DFT results

Q: What does r²SCAN+rVV10 give for NbRuSi (space group F-43m, #216)?
A: The density of states within about 0.2 eV of the Fermi level is 1.160 states/eV per atom and the mean Fermi velocity is 3.264 10⁵ m/s.

Q: What does r2SCAN meta-GGA give for delta2-MoN?
A: The density of states within about 0.2 eV of the Fermi level is 0.787 states/eV per atom.

Q: What does DFT (PBEsol) give for a sheet of CrSe2 (on the lattice of VSe2)?
A: The density of states within about 0.2 eV of the Fermi level is 0.979 states/eV per atom, the spin polarisation near the Fermi level is 81.72 % and the largest spin moment on one atom is 2.240 μB.

Task: estimate the LDA (VWN) result for TiN.
Answer: density of states within about 0.2 eV of the Fermi level 0.404 states/eV per atom and mean Fermi velocity 7.293 10⁵ m/s

Task: estimate the TPSS result for SrNb2C2 (space group P2/m).
Answer: density of states within about 0.2 eV of the Fermi level 0.529 states/eV per atom

Task: estimate the DFT (PBE) result for AgPbSn (space group Fmmm, #69).
Answer: density of states within about 0.2 eV of the Fermi level 0.403 states/eV per atom

Q: What does DFT (PBE) give for Cd$_{2}$Sn$_{2}$Se$_{3}$S (space group I4/mmm, #139) (pressurized to 1 GPa)?
A: The density of states within about 0.2 eV of the Fermi level is 0.189 states/eV per atom.

Q: What does DFT (PBE) give for HgSnPb2Te4 (space group P4/mmm) (+4.5% (110) biaxial strain)?
A: The density of states within about 0.2 eV of the Fermi level is 0.337 states/eV per atom.

Q: What does DFT (PBE) give for HfTa$_{3}$NbC$_{5}$ (space group Imm2, #44) (biaxially strained by +1.5% in the (001) plane, cell otherwise fixed)?
A: The density of states within about 0.2 eV of the Fermi level is 0.296 states/eV per atom, the energy relative to the unstrained cell is 11.35 meV/atom and the mean in-plane stress, positive in tension is 10.34 GPa.

Q: What does DFT (PBE) give for a 2D slab of NbSTe?
A: The density of states within about 0.2 eV of the Fermi level is 1.142 states/eV per atom and the mean in-plane Young's modulus of the sheet is 78.47 N/m.

Q: What does DFT (PBE) give for Pd (under uniaxial strain of -0.5% in the [111] direction)?
A: The density of states within about 0.2 eV of the Fermi level is 2.243 states/eV per atom, the mean Fermi velocity is 2.752 10⁵ m/s, the energy relative to the unstrained cell is 0.184 meV/atom and the uniaxial stress, positive in tension is -0.840 GPa.

Q: What does LAK give for PtSeTe (space group P3m1, #156)?
A: The density of states within about 0.2 eV of the Fermi level is 0.261 states/eV per atom and the mean Fermi velocity is 5.325 10⁵ m/s.

Q: What does DFT (PBEsol) give for a 2D slab of Hf$_{2}$Se$_{3}$Te (remark: doubtful)?
A: The density of states within about 0.2 eV of the Fermi level is 0.122 states/eV per atom.

Q: What does PBE+D3(BJ) give for GeSiP2Cl2 (space group Pmm2)?
A: The density of states within about 0.2 eV of the Fermi level is 0.379 states/eV per atom.

Q: What does DFT (PBEsol) give for Sn$_{4}$GeSi$_{3}$ (space group R3m, #160) (biaxially strained by +1% in the (0001) plane, cell otherwise fixed)?
A: The density of states within about 0.2 eV of the Fermi level is 0.184 states/eV per atom, the energy relative to the unstrained cell is 1.792 meV/atom and the mean in-plane stress, positive in tension is 1.078 GPa.

Task: estimate the r2SCAN meta-GGA result for HfZr (space group P-6m2, #187) (biaxially strained by +2% in the (0001) plane, cell otherwise fixed).
Answer: density of states within about 0.2 eV of the Fermi level 0.758 states/eV per atom, mean Fermi velocity 3.850 10⁵ m/s, energy relative to the unstrained cell 13.13 meV/atom and mean in-plane stress, positive in tension 4.525 GPa

Task: estimate the PBE+D3(BJ) result for MoReS$_{3}$Te (space group P3m1, #156).
Answer: density of states within about 0.2 eV of the Fermi level 0.484 states/eV per atom, spin polarisation near the Fermi level 5.79 % and largest spin moment on one atom 0.227 μB

Task: estimate the r²SCAN+rVV10 result for SnH$_{4}$ (space group Cmcm, #63).
Answer: density of states within about 0.2 eV of the Fermi level 0.132 states/eV per atom

Task: estimate the WC result for cubic Laves phase HfV$_{2}$.
Answer: density of states within about 0.2 eV of the Fermi level 2.139 states/eV per atom

Q: What does revTPSS give for Ga3NPAs (space group P3m1)?
A: The density of states within about 0.2 eV of the Fermi level is 0.089 states/eV per atom.

Q: What does DFT (PBE) give for IrPt$_{2}$NiAl$_{4}$ (space group Pmm2, #25) (same cell size and shape as IrCo$_{2}$NiAl$_{4}$)?
A: The density of states within about 0.2 eV of the Fermi level is 0.335 states/eV per atom.

Q: What does LAK give for Na2CdPb (space group F-43m)?
A: The density of states within about 0.2 eV of the Fermi level is 0.141 states/eV per atom.

Task: estimate the rSCAN result for Ta$_{3}$Ru$_{2}$ (space group P4/mmm, #123) (pressurized to 1.5 GPa).
Answer: density of states within about 0.2 eV of the Fermi level 0.935 states/eV per atom

Task: estimate the DFT (PBE) result for Ti$_{3}$FeSi$_{4}$ (space group R3, #146).
Answer: density of states within about 0.2 eV of the Fermi level 0.665 states/eV per atom, spin polarisation near the Fermi level 3.05 % and largest spin moment on one atom 0.966 μB